Computed values

* β-Ga2O3 in C2/m, Ge on Ga's site next to Mg on Ga's site, charge +1, spin 1/2, on the Ga site with 4 O at a mean 1.84 Å and the Ga site with 6 O at a mean 2.00 Å, about C1 symmetry, nucleus: Ga with 4 O at 1.82 to 1.90 Å, 1.9 Å from the atom with the most spin, the higher in isotropic coupling's size of 2 such: r²SCAN on HSE06 geometries (remark: the isotropic part lacks core polarization; in a test radical the isotropic part was over 25% off the all-electron value) isotropic hyperfine parameter a(⁶⁹Ga) -59.1 MHz, anisotropic part (A∥ − a_iso)/2 of the ⁶⁹Ga hyperfine interaction -1.08 MHz
* reaction Rh(C2H4)2(acac)* → Rh(C2H4)2* + acac* on Rh(211) precovered with 5.6 Al per nm², 1.78 nm² cell, acac: acetylacetonate: RPBE//rev-vdW-DF2 saddle-point energy with respect to the gaseous reactant -0.25 eV
* hydroxylated m-HfO2(001) (7.6 bridging OH nm⁻²), reaction O-H* + AlCl3 → O-AlCl2* + HCl (first ligand exchange), slab model with a 1.06 nm² lateral cell: HSE06-D3(BJ)//r²SCAN+rVV10 (remark: not checked against measurements) pre-reaction adsorption energy, negative when bound -3.10 eV, E(separated products) − E(separated reactants) -2.11 eV, reaction energy for the lowest-energy site found, between separated reactants and separated products -2.61 eV, energy change from separated reactants to products still adsorbed on the surface -2.64 eV, product desorption energy 0.52 eV
* α-cristobalite SiO2(101) with 4.9 single silanols per nm², In atom (in C6H18ClInSbSi2; bonded to Cl and Sb, and to 2 O of the surface) of the adsorbed product of the step O-InCl2* + Sb(SiMe3)3 → O-InCl(Sb(SiMe3)2)* + SiMe3Cl (earlier: InCl3 monomer binds at O-H and loses Cl as HCl), coverage 0.61 per nm²: r²SCAN+rVV10 (remark: the product may have lower forms) d(In–Cl) 2.39 Å, d(In–Sb) 2.72 Å, smallest r(In–O) to a substrate atom 2.03 Å, d_max(In–O_surf) 2.33 Å, vertical offset Δz from the highest non-H atom of the pre-adsorption surface 1.1 Å